InAl5N6 (P31m), Sn substituting for Al (site 1 of 2), 1 in 15
functional: DFT-LDA
remark: doubtful: it includes the strain energy of another functional's geometry
substitution energy: 4.90 eV

TaWCo6 (P4/mmm), niobium-for-tungsten substitution (Nb_W), 1 out of 4
functional: DFT (PBEsol)
substitution energy: -0.45 eV

Cd2Sn3O8(110) (C2/m), slab thickness = 10.9 Å
functional: DFT (PBE)
ionization potential: 6.76 eV

In3Ga3P2As4 (Pm)
functional: DFT (PBEsol)
lattice constant a: 7.121 Å
lattice constant b: 4.099 Å
lattice constant c: 10.05 Å

InAlPAs (R3m), (11-20) surface, 8.1 Å film
functional: DFT (PBEsol)
surface energy: 0.64 J/m²

CaLa (P4/mmm)
functional: DFT (PBE)
density of states within about 0.4 eV of the Fermi level: 1.822 states/eV per atom
Drude plasma energy (mean over directions): 3.534 eV
Drude plasma energy (in the basal plane): 3.696 eV
Drude plasma energy (along c): 3.184 eV
resistivity times mean free path, ρλ (mean over directions): 14.14 10⁻¹⁶ Ω m²
resistivity times mean free path, ρλ (in the basal plane): 12.65 10⁻¹⁶ Ω m²

Cd2ZnS2Se(010) (Imm2), slab thickness = 6.1 Å
functional: PBEsol+D3(BJ)
electron affinity: 3.89 eV

2H-MoTe2 (P63/mmc), sheet, 2 layers
functional: DFT-LDA
hole mass (harmonic mean over directions): 2.869 m_e

Y2Sc3N5 (C2/m)
functional: SevenNet-l3i5 (machine-learned potential)
energy of formation: -1.81 eV per atom

SnGeSb2Se2Te3(010) (Cm), slab thickness = 5.9 Å
functional: DFT (PBEsol)
ionization potential: 4.47 eV

MgZrN2(11-20) (R-3m), slab thickness = 9.7 Å
functional: rVV10
ionization potential: 4.18 eV

ZrTaC2(110) (P4/mmm), slab thickness = 4.6 Å
functional: r2SCAN meta-GGA
density of states within about 0.2 eV of the Fermi level: 0.290 states/eV per atom

SrZn4Cu (Cmmm)
functional: DFT (PBE)
remark: doubtful: it includes the strain energy of another functional's geometry
energy of formation: -0.18 eV per atom

Si3GeSn2(11-20) (P3m1), slab thickness 6.3 Å, H-passivated
functional: MACE-MPA-0 (machine-learned potential)
surface energy relative to the bulk and H2 molecules: 0.155 J/m²

Sb2S3 (C2/m)
functional: PBE+D3(BJ)
energy of formation: -0.35 eV per atom
expt.: Sb2S3 (phase not stated): formation enthalpy = -0.294 eV/atom (lilac form; from rhombic S)

Al2O3(010) (Pbcn), slab thickness = 7.2 Å
functional: optB88-vdW
electron affinity: 4.27 eV
expt.: Al2O3 (phase not stated): electron affinity = 1.92 eV

ordered Mg0.5Cd0.25Zn0.25S(11-20) (P3m1), slab thickness = 10.1 Å
functional: DFT (PBE)
surface energy: 0.42 J/m²

rock-salt PbTe (Fm-3m), (110) surface, 9.1 Å film
functional: DFT (PBEsol)
ionization potential: 4.73 eV
expt.: PbTe (Fm-3m): ionisation energy = 5 eV (photoemission threshold)

Li2VAlO4(100) (Pmmn), slab thickness = 10.1 Å
functional: DFT (PBEsol)
remark: doubtful: the gap is so narrow that the bands may be crossed or inverted
theoretical band gap: 0.08 eV

LiSrIn3P4 (P-43m), Cd substituting for In, 16.7% Cd
functional: DFT (PBEsol)
remark: doubtful
net spin moment of the cell: 0.953 μB

FePd (P63/mmc)
functional: DFT (PBEsol)
remark: without LO-TO splitting
top optical phonon: 249 cm⁻¹

hexagonal ZnTe(10-10) (P63mc), slab thickness = 11.3 Å
functional: HSEsol
electron affinity: 3.43 eV
expt.: ZnTe (F-43m): electron affinity = 3.5 eV (300 K)

ordered PbSn2Se1.5Te1.5(110) (P2/m), slab thickness = 3.8 Å
functional: r2SCAN meta-GGA
remark: doubtful: it includes the strain energy of another functional's geometry
surface energy: 0.41 J/m²

MoP2(100) (C2/m), slab thickness = 14.9 Å
functional: DFT (PBE)
surface energy: 1.45 J/m²